* Ca₈PdSn₂ (#12): r2SCAN meta-GGA colour CIELAB (L*) 75, colour CIELAB (a*) 1, colour CIELAB (b*) 2, colour CIELAB (C*) 2